{"formula": "Sc2SSeH2", "sg": "P-3m1", "xc": "DFT-r2SCAN", "remark": "without LO-TO splitting", "highest-frequency Γ mode without LO–TO splitting [cm⁻¹]": 1127}
{"formula": "Ga2Fe2YC", "sg": "P4/mmm", "xc": "DFT-r2SCAN", "remark": "without LO-TO splitting", "highest-frequency Γ mode without LO–TO splitting [cm⁻¹]": 530}